DFT results

When Th₃Ru (No. 12) is calculated with r²SCAN, the mean ε2 of the transitions between bands from 800 to 2500 nm is 74.1, the mean absorption of a small sphere in water from 700 to 1350 nm is 2.8 μm² per μm³ and the mean absorption of a small sphere in water from 400 to 700 nm is 12.1 μm² per μm³. We ran optB86b-vdW on AlTeI (No. 14) and found that its net magnetic moment is 0.0 μB per atom. When BaP₃ (No. 12) is calculated with r²SCAN+rVV10, the density is 3.95 g/cm³, the energy above competing phases is 31 meV/atom and the cohesive energy is 4.03 eV/atom. In experiments on ZnTe (F-43m), the surface energy is 0.56 J/m² ((110) face, fracture energy, fracture experiments). When the (211) zinc blende ZnTe surface is calculated with r²SCAN, the surface energy is 0.5 J/m². When Na3AsS4 (R3c) is calculated with r²SCAN, the volume is 22 Å³ per atom. When RbBa₂AgO₄ (No. 139) is calculated with r²SCAN+rVV10, the net magnetic moment is 0.0 μB per atom. We ran r²SCAN+rVV10 on SrGeSeS (P21/c) and found that its formation energy is -1.4 eV per atom. When InTaO₃ (No. 148) is calculated with r²SCAN+rVV10, the density-of-states mass of the electrons is 3.84 mₑ, the electron mass in the lightest direction is 0.78 mₑ, the electron mass in the heaviest direction is 2.75 mₑ, the electrons' distance to the next band at their edge is 0.57 eV, the density-of-states mass of the holes is 0.44 mₑ and the hole mass in the lightest direction is 0.34 mₑ. When Ca2BeSi3N6 (P1) is calculated with HSE, the computed band gap is 4.6 eV. We ran r²SCAN on Fe₂PtGe (No. 216) and found that its density is 11.75 g/cm³, its energy above competing phases is 112 meV/atom, its cohesive energy is 4.87 eV/atom and its states at Fermi level is 0.38 per eV per atom. We ran PBEsol with the coupling to phonons on SrCaHg₄ (No. 191) and found that its Sommerfeld coefficient γ is 11.66 mJ/(mol K²). When Li₃AlP₂ (No. 115) (temperature: 600, doping: 20) is calculated with a constant relaxation time in r²SCAN with spin-orbit coupling, the Seebeck coefficient with 10²⁰ electrons per cm³ at 600 K from the bands alone is -187 μV/K and the Seebeck coefficient with 10²⁰ holes per cm³ at 600 K from the bands alone is 258 μV/K. When lithium tetrachloroaluminate (No. 7) is calculated with r²SCAN+rVV10, the density is 1.96 g/cm³ and the cohesive energy is 3.72 eV/atom. When YInO3 (P63cm) is calculated with r²SCAN, the density is 5.97 g/cm³, the energy above competing phases is 4 meV/atom and the cohesive energy is 5.87 eV/atom. When disilicon dinitride oxide (No. 36) is calculated with HSE, the computed least direct gap is 6.68 eV. When TlCuTe (No. 62) (temperature: 300, doping: 20) is calculated with scattering in proportion to the density of states in r²SCAN with spin-orbit coupling, the Seebeck coefficient with 10²⁰ electrons per cm³ at 300 K, with scattering in proportion to the density of states is -4 μV/K and the Seebeck coefficient with 10²⁰ holes per cm³ at 300 K, with scattering in proportion to the density of states is 52 μV/K.